Computed values

Experimentally, Ni2Si (Pnma) has a work function of 4.9 eV.
Task: estimate the RPBE//rev-vdW-DF2 result for the (101) surface of Ni2Si (nickel silicide) (Pnma) (outer planes as cut: Ni/Si/Ni/Ni at depths of 0.0/0.3/0.5/0.6 Å, axes: 5.0 × 3.7 × 7.0 Å) (remark: not checked against measurements).
Answer: workfunction 4.71 eV

Q: What does DFT (LDA) give for polar orthorhombic (Pca21) HfO2 with Ce on 12.5% of the cation sites (stress-free, one quasi-random Hf28Ce4O64 cell, single domain, axis 1 the long one and 3 along the polarization as counted from fluorite) (remark: not checked against measurements)?
A: The piezoelectric charge constant d33 is -3.2 pm/V, the piezoelectric charge constant d31 is -0.9 pm/V, the piezoelectric charge constant d32 is -1.5 pm/V, the piezoelectric charge constant d15 is -0.8 pm/V, the piezoelectric charge constant d24 is 8.2 pm/V and the effective d33,f of a film clamped by its substrate, along c is -4.12 pm/V.